We ran r2SCAN on Cr2GeV in P42/mmc, tetragonal and found that its volume is 12.7 Å³/atom.
We ran r2SCAN on CoTe4Ti2 in C2/m, monoclinic and found that its volume is 23.8 Å³/atom.
We ran r2SCAN on Ca2Co2RhIr2B4 in Fmmm and found that its volume is 13.1 Å³/atom.
When UAmS3 in Pnma is calculated with r2SCAN, the volume is 23.0 Å³/atom.